Simulation summary

Crystal; System; Theory; Remark; O K-edge absorption cross section at the 1st of 3 peaks [Mb]; O K-edge absorption cross section at the 2nd of 3 peaks [Mb]; O K-edge XAS peak height (absolute cross section, 3rd of 3 peaks) [Mb]
a-InGaZnO4 at a low density of 4.75 g/cm³; "O atom (neighbours Zn at 1.89 Å (which has 3 O), Zn at 1.96 Å (4 O), Zn at 2.00 Å (4 O), Zn at 2.04 Å (4 O); 2.74 Å from the defect) at an O vacancy (charge +2; the missing O was bonded to 1 In and 3 Zn; nearest metals Zn at 2.0 Å, Zn at 2.5 Å, In at 2.5 Å, Zn at 2.9 Å and Zn at 3.2 Å), 1 eV smearing, energy calibration from the experimental ZnO peak position"; LAK with a full core hole on r2SCAN geometries; "not checked against measurements; a learned potential made the glass"; 0.85; 0.90; 0.39